DFT (r2SCAN) gives hydrogen in an interstitial position in Pr2PdSn6 in Cmmm, No. 65 (remark: 4f moments left out) a change of the cell's net moment with one H atom added of 0.00 μB.